Computed values

rev-vdW-DF2 predicts that the band of the wag of BH2 bonded to Ge and Si (mixed with the Ge-B stretch of BH2 bonded to Ge and Si; bend of SiH bonded to B and two Si; the lower in wavenumber of 2 such; one mode per cell) at the reacting site after the step BH3(g) → BH2* + H* (at the two atoms of one dimer (bare Si and bare Ge)) on Si(001)-2×1 with all other surface sites capped by H (2.4 nm² cell) (remark: the product may have lower forms) has a harmonic wavenumber of 587 cm-1.